{"compound": "BaFeSi₄O₁₀ (001)", "space_group": "P2₁2₁2, No. 18", "system": "outermost layer Ba, subsurface 2 O, from the bulk band edges", "method": "r2SCAN+U", "electron affinity [eV]": -0.1}
{"compound": "skutterudite Rh₂Ge₃Se₃ (011̄2)", "system": "outermost layer Ge, subsurface Ge₂Se₂, from the bulk band edges", "method": "r²SCAN", "electron affinity [eV]": 3.9}
{"compound": "BaSeF", "space_group": "C2/m", "system": "(110) surface, ending in Ba over F, from the bulk band edges", "method": "HSE06", "electron affinity [eV]": 1.4}
{"compound": "Ge₂Se₃S (401̄)", "space_group": "Cm, No. 8", "system": "outermost layer Se, subsurface S, from the bulk band edges", "method": "r2SCAN+rVV10", "electron affinity [eV]": 4.8}